Computed values

DFT (r2SCAN) predicts that N on O's site in InGaZnO4 (P2/m) (an ordered alloy) (remark: N_O(+4) may not be converged) has a (4+/0) level relative to the valence band maximum of -0.01 eV.

hybrid DFT (HSE06) predicts that a nitrogen substitutional on oxygen (NO) in Ba2O6SeSr (Fm-3m, No. 225) has a (2+/0) level relative to the valence band maximum of 1.58 eV, a (2+/0) level's depth below the conduction band minimum of 2.98 eV, an acceptor ionization energy (0/-) of 2.25 eV and a (0/-) level's depth below the conduction band minimum of 2.32 eV.

hybrid DFT (HSE06) gives V on Zn's site in Cd3ZnTe4 (P-43m) a (+/0) level relative to the valence band maximum of 0.63 eV and a donor ionization energy (+/0) of 1.08 eV.

hybrid DFT (HSE06) predicts that a phosphorus substitutional on sulfur (PS) in BCuS2 (I-42d, No. 122) has an acceptor ionization energy (0/-) of 0.94 eV and a (0/-) level's depth below the conduction band minimum of 1.83 eV.

r2SCAN+rVV10 with HSE06 band edges gives a sulfur vacancy (VS) in ordered Zr0.5Ti0.5S2 (C2/m, No. 12) (Wyckoff position 4i (0.12, 0, 0.77)) (remark: further charges may be stable) a (2+/+) level relative to the valence band maximum of 0.93 eV and a (2+/+) level's depth below the conduction band minimum of 0.19 eV.

r2SCAN+rVV10 with HSE06 band edges predicts that a strontium substitutional on potassium (SrK) in K2Te (Fm-3m, No. 225) has a (+/0) level relative to the valence band maximum of 2.85 eV and a donor ionization energy (+/0) of 0.14 eV.

hybrid DFT (HSE06) predicts that a fluorine substitutional on selenium (FSe) in Ag2In2Se3Te (C2, No. 5) (4c lattice site at (0.25, 0.27, 0.74) in reduced coordinates) has a (+/0) level relative to the valence band maximum of 0.92 eV and a donor ionization energy (+/0) of 0.01 eV.

DD-RSH-CAM predicts that a sulfur vacancy (VS) in K2S2SeTh (C2/m, No. 12) (remark: further charges may be stable) has a (2+/+) level relative to the valence band maximum of 2.77 eV, a (2+/+) level's depth below the conduction band minimum of 1.70 eV, a (+/0) level relative to the valence band maximum of 3.64 eV and a donor ionization energy (+/0) of 0.83 eV.

hybrid DFT (HSE06) predicts that a zinc vacancy (VZn) in SSe2Zn3 (Cc, No. 9) (site at 0.02 0.42 0.01, multiplicity 4, Wyckoff letter a) has a (2+/0) level relative to the valence band maximum of 0.37 eV, a (2+/0) level's depth below the conduction band minimum of 2.30 eV, an acceptor ionization energy (0/-) of 0.60 eV, a (0/-) level's depth below the conduction band minimum of 2.07 eV, a (-/2-) level relative to the valence band maximum of 0.93 eV and a (-/2-) level's depth below the conduction band minimum of 1.74 eV.

r2SCAN with HSE06 band edges predicts that an antimony-on-aluminum antisite defect (SbAl) in Al2O7Sb2Sr (R32, No. 155) (remark: further charges may be stable) has a (2+/+) level relative to the valence band maximum of 0.99 eV, a (2+/+) level's depth below the conduction band minimum of 3.38 eV, a (+/0) level relative to the valence band maximum of 1.44 eV and a donor ionization energy (+/0) of 2.93 eV.

hybrid DFT (HSE06) predicts that an oxygen vacancy (VO) in trirutile O6Ta2Zn (4f position, fractional coordinates 0.31, 0.31, 0) (remark: further charges may be stable) has a (2+/0) level relative to the valence band maximum of 3.44 eV and a (2+/0) level's depth below the conduction band minimum of 1.03 eV.

hybrid DFT (HSE06) predicts that Zr on Sc's site in BaSc2Te4 (Pnma) (site 4c at 0.08 0.25 0.9) has a (+/0) level relative to the valence band maximum of 0.87 eV and a donor ionization energy (+/0) of 0.17 eV.

r2SCAN+rVV10 with HSE06 band edges predicts that a barium substitutional on cesium (BaCs) in AgCsO (I4/mmm, No. 139) has a (+/0) level relative to the valence band maximum of 2.62 eV and a donor ionization energy (+/0) of 0.12 eV.

hybrid DFT (HSE06) predicts that a niobium substitutional on titanium (NbTi) in O4SnTi (I4_1md, No. 109) (remark: further charges may be stable) has a (+/0) level relative to the valence band maximum of 3.08 eV and a donor ionization energy (+/0) of 0.36 eV.

r2SCAN with HSE06 band edges gives a silicon substitutional on gallium (SiGa) in Bi25GaO39 (P1, No. 1) a (+/-) level relative to the valence band maximum of 3.07 eV and a (+/-) level's depth below the conduction band minimum of 0.35 eV.

r2SCAN with HSE06 band edges gives a calcium vacancy (VCa) in Ca4Nb2O9 (P2_1/c, No. 14) (Wyck. 4e, frac. coords [0.41, 0.05, 0.16]) (remark: By its imaginary polar vibration the perfect crystal would distort at 0 K, and these numbers are for the undistorted form) a (4+/3+) level relative to the valence band maximum of 0.48 eV, a (4+/3+) level's depth below the conduction band minimum of 4.12 eV, a (3+/2+) level relative to the valence band maximum of 0.79 eV, a (3+/2+) level's depth below the conduction band minimum of 3.82 eV, a (2+/-) level relative to the valence band maximum of 1.39 eV and a (2+/-) level's depth below the conduction band minimum of 3.22 eV.